Calculated properties

r²SCAN predicts that a Mn atom occupying an Al lattice site (Mn_Al) (site 1 of 3) in MoAl5 intermetallic (P6_322, no. 182) (1/30 substitution) has a near-Fermi-level density of states (DOS, window half-width ≈ 0.4 eV) of 0.244 states/eV per atom, a spin polarization near the Fermi level of 13.71 %, a net μ_spin per cell of 4.615 μB and a maximum local spin moment of 3.794 μB.
PBEsol gives the (001) face of potassium gold sulfide KAuS3 (C2/c, no. 15) (3.4 Å thick film) a computed direct band gap of 2.405 eV.
MS1 predicts that Ru substituting for Ga in zinc-blende GaP (F-43m) (1 in 27) (remark: doubtful: it includes the strain energy of another functional's geometry) has a substitution energy of 1.90 eV.
optPBE-vdW gives a neutral vacant W site (Va_W) (site 3 of 3) in W3VS5Se3 (Pm, no. 6) (simulation box of 24 atoms) a near-Fermi-level density of states (DOS, window half-width ≈ 0.4 eV) of 0.416 states/eV per atom.
r²SCAN predicts that Ir substituting for Rh (13-fold site) in YSc2Rh3 (P4/mmm) (1 in 12) has a near-Fermi-level density of states (DOS, window half-width ≈ 0.4 eV) of 0.404 states/eV per atom.
HISS predicts that the (100) face of Ir8Cu intermetallic (I4/mmm, no. 139) (8.1 Å thick film) has a work function of 4.45 eV.
AM05 predicts that the (100) face of Fe6PtNi2 intermetallic (C2/m, no. 12) (10.5 Å thick film) has a magnetic moment of 2.04 μB per atom.
PBEsol predicts that a N atom occupying an O lattice site (N_O) in barium indium oxide Ba4In2O (P2_1/m, no. 11) (1/4 substitution) has a near-Fermi-level density of states (DOS, window half-width ≈ 0.4 eV) of 0.801 states/eV per atom.